At the LAK ΔSCF on r2SCAN geometries level, an O atom (neighbours Ga at 1.87 Å (which has 5 O), Ga at 2.11 Å (3 O), In at 2.23 Å (6 O), In at 2.30 Å (5 O); 2.84 Å from the defect) at an O vacancy holding one H (charge -1; as H on metal; the missing O was bonded to 3 In and 1 Ga; nearest metals Ga at 1.9 Å, In at 2.4 Å, In at 2.6 Å, In at 2.7 Å and In at 3.1 Å) in a-InGaO (In:Ga = 1:1) (remark: not checked against measurements; a learned potential made the glass; it may ionize in a larger cell; metals trap two of the electrons, and in HSE06 such forms are almost never as stable as charge +1; includes a lasting rearrangement of the glass; without the cell's charged background, about 0.2 eV higher per unit of positive charge) shows an O 1s core-level shift (CLS) from the mean O binding energy in the pristine film of 0.31 eV.

According to r2SCAN ΔSCF, an oxygen-site vacancy next to germanium substituting for lanthanum in hexagonal La2O3 (P-3m1) (charge +1, on the O site with 4 La at 2.37 to 2.45 Å, atom: O with 1 Ge at 1.92 Å and 3 La at 2.37 to 2.41 Å, 1.9 Å from the defect) (remark: such values missed their lab check) has an O 1s binding energy shift with respect to the corresponding site in the pristine bulk of 0.70 eV, an O 1s BE shift referenced to the mean over O sites in the pristine host of 0.83 eV, an initial-state term of ΔEB(O 1s) (defective minus perfect crystal, same site) of 0.60 eV and a final-state contribution to the O 1s core-level shift relative to the same site in the perfect crystal of 0.10 eV.

At the LAK ΔSCF on r2SCAN geometries level, the O atom (of those within 4 Å) whose 1s level changes most at an O vacancy holding one H (charge -1; with two electrons trapped on metals) in amorphous indium gallium zinc oxide with an atomic ratio of In:Ga:Zn = 3:1:1 (remark: not checked against measurements; a learned potential made the glass; without the cell's charged background, about 0.2 eV higher per unit of positive charge; most sites may ionize in a larger cell; some sites aren't minima in HSE06; some sites include a lasting rearrangement of the glass; most sites are probably less stable than at charge +1) shows a ΔEB(O 1s) relative to the O average in the defect-free film (mean of 30 sites) of -0.43 eV, an O 1s chemical shift with respect to the average O 1s binding energy in the defect-free film, lowest of 30 sites of -1.53 eV, an Eb(O 1s, highest of 30 sites) − Eb(O 1s, defect-free film mean) of 0.58 eV, an average O 1s binding energy of the 3 sites bonded to 2 In and 1 Ga minus the average for O in the defect-free film of -0.02 eV, an average O 1s binding energy of the 3 sites bonded to 2 In and 1 Zn minus the average for O in the defect-free film of -1.09 eV and an O 1s XPS binding-energy shift from the element's average in the defect-free film (mean over the 4 sites 3-fold coordinated by In) of -0.65 eV.

According to LAK ΔSCF on r2SCAN geometries, an O atom (neighbours Ga at 1.85 Å (which has 5 O), In at 2.05 Å (5 O), In at 2.12 Å (5 O); 2.39 Å from the defect) at an O vacancy (charge +2; the missing O was bonded to 3 In and 1 Ga; nearest metals In at 2.2 Å, Ga at 2.2 Å, In at 2.3 Å, In at 2.5 Å and In at 3.3 Å) in amorphous In-Ga oxide (In:Ga = 3:1) (remark: not checked against measurements; a learned potential made the glass; the structure isn't a minimum in HSE06; without the cell's charged background, about 0.2 eV higher per unit of positive charge) has an O 1s core-level shift (CLS) from the mean O binding energy in the pristine film of 0.48 eV.

According to PBEsol ΔSCF on HSE06 geometries, an O atom (bonded to 1 C at 1.44 Å and 1 Si at 1.62 Å with an angle of 122°; 2.6 Å from the defect's centre; 1.0 Å into the amorphous SiO2 from the interface) at a Si dangling bond (backed by three C) (charge 0; spin moment 1 μB; 0.4 Å into the 4H-SiC from the interface) in a stack of 4H-SiC(1-100)/SiO2 interface structure (remark: atoms' shifts narrowly missed their lab check; one small model of the interface; the mean of any spin-split line) has an O 1s chemical shift relative to the same atom in the absence of the defect of -0.14 eV.

According to HSE06 ΔSCF on r2SCAN geometries, an O atom (neighbours Ga at 1.90 Å (which has 3 O), Ga at 1.91 Å (5 O), In at 2.14 Å (6 O); 2.98 Å from the defect) at an O vacancy holding one H (charge -1; as H on metal; the missing O was bonded to 3 Ga; nearest metals Ga at 1.9 Å, Ga at 2.2 Å, Ga at 2.5 Å, Ga at 2.5 Å and Ga at 2.9 Å) in a-InGaO (In:Ga = 1:2) (remark: not checked against measurements; a learned potential made the glass; metals trap two of the electrons, and in HSE06 such forms are almost never as stable as charge +1; includes a lasting rearrangement of the glass; without the cell's charged background, about 0.2 eV higher per unit of positive charge) has an O 1s core-level shift (CLS) from the mean O binding energy in the pristine film of -0.43 eV.

At the r2SCAN ΔSCF level, an O atom (neighbours Zn at 1.97 Å (which has 4 O), Zn at 1.98 Å (4 O), Zn at 2.02 Å (4 O), In at 2.16 Å (6 O)) in a-InZnO (In:Zn = 1:2) (no defects, quench #3) (remark: not checked against measurements; a learned potential made the glass) shows an O 1s core-level shift (CLS) from the mean O binding energy in the pristine film of -0.09 eV.

At the LAK ΔSCF on r2SCAN geometries level, an O atom (neighbours Ga at 1.83 Å (which has 4 O), Ga at 1.91 Å (4 O), Zn at 1.99 Å (4 O); 2.49 Å from the defect) at interstitial H (charge -1; as H on metal; nearest metals Ga at 1.6 Å, Ga at 2.3 Å, Ga at 2.8 Å, Ga at 2.9 Å and Zn at 3.0 Å) in a-GaZnO (Ga:Zn = 5:1) (remark: not checked against measurements; a learned potential made the glass; usually not the lowest form at this charge; without the cell's charged background, about 0.2 eV higher per unit of positive charge) shows an O 1s core-level shift (CLS) from the mean O binding energy in the pristine film of -0.30 eV.

According to LAK ΔSCF on r2SCAN geometries, an O atom (neighbours Zn at 1.96 Å (which has 4 O), Zn at 1.97 Å (4 O), Zn at 2.09 Å (5 O), In at 2.10 Å (5 O)) in a-InZnO (In:Zn = 1:5) (no defects, quench #4) (remark: not checked against measurements; a learned potential made the glass) has an O 1s core-level shift (CLS) from the mean O binding energy in the pristine film of -0.42 eV.

According to HSE06 ΔSCF on r2SCAN geometries, an O atom (of a hydroxyl; neighbours Zn at 2.01 Å (which has 4 O), Zn at 2.04 Å (4 O), Zn at 2.11 Å (4 O); H at 0.992 Å; 0.99 Å from the defect) at interstitial H (charge -1; as a hydroxyl; nearest metals Zn at 2.4 Å, Ga at 2.4 Å, Zn at 2.5 Å, Zn at 2.7 Å and Zn at 2.7 Å) in a-GaZnO (Ga:Zn = 1:5) (remark: a learned potential made the glass; metals trap two of the electrons, and in HSE06 such forms are almost never as stable as charge +1; includes a lasting rearrangement of the glass; without the cell's charged background, about 0.2 eV higher per unit of positive charge) has an O 1s core-level shift (CLS) from the mean O binding energy in the pristine film of 0.64 eV.

At the LAK ΔSCF on r2SCAN geometries level, an O atom (neighbours Ga at 1.85 Å (which has 4 O), Ga at 1.87 Å (4 O), Ga at 1.91 Å (5 O); 2.41 Å from the defect) at an O vacancy (charge +2; the missing O was bonded to 1 In and 3 Ga; nearest metals Ga at 2.1 Å, Ga at 2.2 Å, Ga at 2.3 Å, In at 2.5 Å and Ga at 3.1 Å) in amorphous indium gallium zinc oxide with an atomic ratio of In:Ga:Zn = 1:4:1 (remark: not checked against measurements; a learned potential made the glass; includes a lasting rearrangement of the glass; without the cell's charged background, about 0.2 eV higher per unit of positive charge) shows an O 1s core-level shift (CLS) from the mean O binding energy in the pristine film of 0.71 eV.

According to HSE06 ΔSCF on r2SCAN geometries, an O atom (of a hydroxyl; neighbours Ga at 1.87 Å (which has 4 O), Ga at 1.89 Å (5 O); H at 1.016 Å; 1.02 Å from the defect) at interstitial H (charge +1; as a hydroxyl; nearest metals Ga at 2.3 Å, Ga at 2.6 Å, In at 2.7 Å, Ga at 2.8 Å and In at 3.0 Å) in amorphous In-Ga-Zn oxide (In:Ga:Zn = 1:2:1) (remark: a learned potential made the glass; without the cell's charged background, about 0.2 eV higher per unit of positive charge) has an O 1s core-level shift (CLS) from the mean O binding energy in the pristine film of 1.30 eV.

According to PBEsol ΔSCF on r2SCAN+rVV10 geometries, an O atom (bonded to Mo, and to Al of the surface; one of 2 alike) of intact adsorbed MoO2Cl2 on AlN(0001) surface with three F atoms per four surface Al atoms (surface coverage 1.00 nm⁻²) (remark: not checked against measurements; the slab has an unscreened polarization field; a bond of the surface opens) has an O 1s XPS chemical shift referenced to the O atom bonded to Mo in the free MoO2Cl2 molecule of 0.19 eV.

At the HSE06 ΔSCF on r2SCAN geometries level, an O atom (neighbours Zn at 1.92 Å (which has 4 O), Zn at 2.00 Å (5 O), In at 2.09 Å (5 O), Zn at 2.16 Å (6 O)) in a-InZnO (In:Zn = 1:1) (no defects, quench #6) (remark: not checked against measurements; a learned potential made the glass) shows an O 1s core-level shift (CLS) from the mean O binding energy in the pristine film of -0.23 eV.

At the HSE06 ΔSCF level, an O atom (bonded to 3 Hf at 2.04 to 2.11 Å; 3.1 Å from the defect's centre; 2.1 Å into the amorphous HfO2 from the interface) at interstitial H (charge -1; 5.2 Å into the amorphous HfO2 from the interface) in a stack of all-amorphous HfO2-on-SiO2 stack (remark: atoms' shifts narrowly missed their lab check; one small model of the interface; includes a wider rearrangement of the stack) shows an O 1s binding energy shift relative to the average inside the defect-free amorphous HfO2 of -0.27 eV.

According to r2SCAN ΔSCF on r2SCAN+rVV10 geometries, an O atom (in OH; bonded to H, and to S of the surface; accepting an H bond from S, donating an H bond to S) of reacted atomic O (turned into OH (with H from the slab, on S)) on zinc-blende ZnS(110) with one H2S per top-layer Zn, one third dissociated to SH + H (surface coverage 0.82 nm⁻²) (remark: not checked against measurements; the surface is metastable, as it has a lower form; other products may be lower; less sure, as electrons probably drifted into a level that the hole pulls down) has an O 1s chemical shift referenced to the oxygen atom bonded to 2 H in the free H2O molecule of -2.25 eV and a final-state contribution to the O 1s core-level shift relative to O bonded to 2 H in gas-phase H2O of -3.82 eV.

According to r2SCAN ΔSCF, an O atom (neighbours Zn at 1.90 Å (which has 3 O), Zn at 1.95 Å (4 O), Zn at 2.02 Å (4 O), Zn at 2.16 Å (5 O); 2.62 Å from the defect) at an O vacancy holding one H (charge -1; as H on metal; the missing O was bonded to 2 In and 1 Zn; nearest metals Zn at 1.9 Å, In at 2.1 Å, In at 2.2 Å, Zn at 2.6 Å and Zn at 2.9 Å) in a-InZnO (In:Zn = 1:3) (remark: not checked against measurements; a learned potential made the glass; it may ionize in a larger cell; metals trap two of the electrons, and in HSE06 such forms are almost never as stable as charge +1; without the cell's charged background, about 0.2 eV higher per unit of positive charge) has an O 1s core-level shift (CLS) from the mean O binding energy in the pristine film of 0.09 eV.

At the PBEsol ΔSCF on r2SCAN geometries level, an O atom (bonded to 2 Si at 1.59 to 1.66 Å with an angle of 166°; 2.2 Å from the defect's centre; 4.0 Å into the amorphous SiO2 from the electrode's outer plane) at an O vacancy (2.0 Å into the amorphous SiO2 from the electrode's outer plane) in a stack of amorphous layers of HfO2 and SiO2 between TiN(001) contacts with 1.7 × 10¹⁴ cm⁻² of additional oxygen (remark: atoms' shifts narrowly missed their lab check; one small model of the interface; the stack has a lower, rebuilt form; the shift's zero is unsure by a few tenths of an eV; includes this model's interface dipole) shows an O 1s binding energy minus its average over sites 3 to 5.5 Å from the metal in amorphous HfO2 without the defect of 0.24 eV, an O 1s binding-energy shift excluding final-state screening, referenced to the average 3 to 5.5 Å from the metal in amorphous HfO2 without the defect of -0.80 eV and a screening part of the O 1s XPS chemical shift, measured from the mean line position 3–5.5 Å away from the metal in amorphous HfO2 with the defect absent of 1.04 eV.

According to HSE06 ΔSCF on r2SCAN+rVV10 geometries, an O atom (in H3OSi; bonded to H and Si, and to Hf of the surface) of the adsorbed product of the step O-SiH2(NHtBu)* + H2O → O-SiH2(OH)* + tBuNH2 (earlier: SiH2(NHtBu)2 binds at O-H and loses NHtBu as tBuNH2) on monoclinic HfO2(-111) hydroxylated to 2.3 bridged and 2.3 terminal OH groups/nm² (surface coverage 0.76 nm⁻²) (remark: not checked against measurements; the product may have lower forms) has an O 1s chemical shift referenced to the oxygen atom bonded to 2 H in the free H2O molecule of -1.99 eV.

At the HSE06 ΔSCF on r2SCAN geometries level, an O atom (neighbours Ga at 1.89 Å (which has 4 O), Ga at 1.93 Å (4 O), Ga at 1.98 Å (4 O); 2.02 Å from the defect) at an O vacancy (charge +2; the missing O was bonded to 3 Ga; nearest metals Ga at 2.3 Å, Ga at 2.3 Å, Ga at 2.5 Å, Ga at 3.1 Å and Ga at 3.1 Å) in glassy Ga2O3 (remark: not checked against measurements; a learned potential made the glass; without the cell's charged background, about 0.2 eV higher per unit of positive charge) shows an O 1s core-level shift (CLS) from the mean O binding energy in the pristine film of 0.54 eV.

At the HSE06 ΔSCF on r2SCAN geometries level, an O atom (neighbours Zn at 1.91 Å (which has 4 O), Zn at 1.93 Å (4 O), In at 2.11 Å (4 O); 2.7 Å from the defect) at interstitial H (charge -1; as H on metal; nearest metals Zn at 1.7 Å, In at 1.9 Å, Zn at 2.2 Å, Zn at 3.3 Å and In at 3.5 Å) in amorphous indium gallium zinc oxide with an atomic ratio of In:Ga:Zn = 5:1:6 (remark: not checked against measurements; a learned potential made the glass; usually not the lowest form at this charge; without the cell's charged background, about 0.2 eV higher per unit of positive charge) shows an O 1s core-level shift (CLS) from the mean O binding energy in the pristine film of -0.40 eV.

At the r2SCAN ΔSCF on HSE06 geometries level, an O atom (bonded to 1 H at 1.00 Å and 1 Si at 1.59 Å with an angle of 117°; 3.3 Å from the defect's centre; 4.0 Å into the amorphous SiO2 from the interface) at a Si dangling bond (backed by three O) with added S (charge -1; 2.9 Å into the amorphous SiO2 from the interface) in a stack of SiO2/Si(001) interface (remark: atoms' shifts narrowly missed their lab check; one small model of the interface) shows an O 1s binding energy shift relative to the average inside the defect-free amorphous SiO2 of -1.79 eV.

According to r2SCAN ΔSCF on HSE06 geometries, an O atom (bonded to 3 Al at 1.72 to 1.91 Å; 4.0 Å from the defect's centre; 3.4 Å into the amorphous Al2O3 from the interface at the N face (000-1) of GaN) at interstitial H (charge -1; 5.2 Å into the amorphous Al2O3 from the interface at the Ga face (0001) of GaN) in a stack of Al2O3/GaN(0001) stack (remark: atoms' shifts narrowly missed their lab check; one small model of the interface; the glass has partly ordered; atoms move off their sites) has an O 1s chemical shift relative to the same atom in the absence of the defect of -1.30 eV.

According to LAK ΔSCF on r2SCAN geometries, an O atom (neighbours Ga at 1.85 Å (which has 4 O), Ga at 1.98 Å (5 O), In at 2.25 Å (5 O); 2.39 Å from the defect) at an O vacancy (charge +2; the missing O was bonded to 2 Ga and 1 Zn; nearest metals Zn at 2.1 Å, Ga at 2.4 Å, Zn at 2.9 Å, Ga at 2.9 Å and In at 3.1 Å) in glassy InGaZnO4 (remark: not checked against measurements; a learned potential made the glass; without the cell's charged background, about 0.2 eV higher per unit of positive charge) has an O 1s core-level shift (CLS) from the mean O binding energy in the pristine film of 0.15 eV.

At the PBEsol ΔSCF on HSE06 geometries level, an O atom (bonded to 2 Si at 1.61 to 1.62 Å with an angle of 150°; 2.3 Å from the defect's centre; 6.5 Å into the amorphous SiO2 from the other interface) at an O vacancy (charge +1; spin moment 1 μB; 5.9 Å into the amorphous SiO2 from the interface) in a stack of all-amorphous Al2O3-on-SiO2 stack (remark: atoms' shifts narrowly missed their lab check; one small model of the interface; the mean of any spin-split line; includes this model's interface dipole) shows an O 1s binding energy shift relative to the average inside the defect-free amorphous Al2O3 of 1.39 eV.

According to RPBE ΔSCF on r2SCAN+rVV10 geometries, an O atom (in C11H10Co2O5; bonded to C, and to W of the surface; one of 2 alike) of the adsorbed product of the step CCTBA → CO* + C11H10Co2O5* (CCTBA dissociates at its Co-C bond) on clean W(110) surface (surface coverage 0.88 nm⁻²) (remark: not checked against measurements; the product may have lower forms) has a ΔEB(O 1s) + Φ(adsorbate-free surface), relative to gaseous Co2(CO)6(HC≡CtBu), O bonded to C of -3.81 eV.

According to r2SCAN ΔSCF on HSE06 geometries, an O atom (bonded to 2 Si at 1.61 to 1.62 Å with an angle of 130°; 3.0 Å from the defect's centre; 1.8 Å into the amorphous Si2N2O from the interface) at a Si dangling bond (backed by three Si) with added F (charge 0; 0.3 Å into the Si from the interface) in a stack of Si2N2O on Si(001) (remark: atoms' shifts narrowly missed their lab check; one small model of the interface) has an O 1s binding energy shift relative to the average inside the defect-free amorphous Si2N2O of 0.47 eV.

According to r2SCAN ΔSCF on r2SCAN+rVV10 geometries, an O atom (in HO3Ru; bonded to H and Ru, and to Ge of the surface) of reacted RuO4 (split into GeHO3Ru (with GeH from the slab, on Ge) and O (on Ge)) on H-terminated Ge(100)-(2×1) (one H per dimer atom) (surface coverage 0.78 nm⁻²) (remark: not checked against measurements; other products may be lower; less sure, as electrons probably drifted into a level that the hole pulls down) has an O 1s XPS chemical shift referenced to the O atom bonded to Ru in the free RuO4 molecule of -3.37 eV and a final-state effect on the O 1s core-electron binding energy shift from O bonded to Ru in gaseous RuO4 of -1.60 eV.

At the HSE06 ΔSCF level, an O atom (bonded to 1 H at 0.96 Å, 1 Zn at 1.96 Å and 2 In at 2.20 to 2.36 Å; bonded to the added H; 3.1 Å into the amorphous InGaZnO4 from the interface) at an O vacancy with added H (charge +3; 2.1 Å into the amorphous InGaZnO4 from the interface) in a stack of all-amorphous Al2O3-on-InGaZnO4 stack (remark: atoms' shifts narrowly missed their lab check; one small model of the interface; includes a wider rearrangement of the stack; an unsure alignment; atoms move off their sites; the passivant doesn't stay bonded at the defect) shows an O 1s binding energy shift relative to the average inside the defect-free amorphous InGaZnO4 of 2.59 eV.

At the HSE06 ΔSCF on r2SCAN geometries level, an O atom (of a hydroxyl; neighbours Ga at 1.99 Å (which has 5 O), Ga at 2.04 Å (6 O); H at 0.984 Å; 0.98 Å from the defect) at interstitial H (charge -1; as a hydroxyl; nearest metals Zn at 2.4 Å, Ga at 2.4 Å, Ga at 2.5 Å, Ga at 2.7 Å and In at 2.9 Å) in amorphous indium gallium zinc oxide with an atomic ratio of In:Ga:Zn = 3:2:1 (remark: a learned potential made the glass; metals trap two of the electrons, and in HSE06 such forms are almost never as stable as charge +1; includes a lasting rearrangement of the glass; without the cell's charged background, about 0.2 eV higher per unit of positive charge) shows an O 1s core-level shift (CLS) from the mean O binding energy in the pristine film of 0.39 eV.

According to r2SCAN ΔSCF on r2SCAN+rVV10 geometries, an O atom (in CH3O3S, which has no bond to the surface; bonded to S; accepting an H bond from N, accepting an H bond from O; one of 3 alike) of reacted MeSO3H (split into CH3O3S (with no bond to the surface) and H (on N)) on amorphous Si2N2O terminated with 1.7 NH2, 3.4 OH and 3.4 NH per nm² (surface coverage 0.85 nm⁻²) (remark: not checked against measurements; one small patch, and a learned potential made the glass; the surface is metastable, as it has a lower form; other products may be lower) has an O 1s binding energy minus that of O bonded to S in gaseous CH3SO3H of -2.25 eV, an initial-state part of the O 1s shift (relative to O bonded to S in gaseous MeSO3H) of -0.93 eV and a final-state (screening) part of the O 1s shift (relative to O bonded to S in gaseous MeSO3H) of -1.32 eV.

At the HSE06 ΔSCF on r2SCAN geometries level, an O atom (neighbours Ga at 1.88 Å (which has 4 O), Ga at 1.90 Å (4 O), Ga at 1.93 Å (4 O); 3.81 Å from the defect) at an O vacancy (charge +2; the missing O was bonded to 3 Ga; nearest metals Ga at 1.7 Å, Ga at 2.1 Å, Ga at 2.2 Å, Ga at 2.5 Å and Ga at 3.3 Å) in a-InGaO (In:Ga = 1:5) (remark: not checked against measurements; a learned potential made the glass; without the cell's charged background, about 0.2 eV higher per unit of positive charge) shows an O 1s core-level shift (CLS) from the mean O binding energy in the pristine film of 0.83 eV.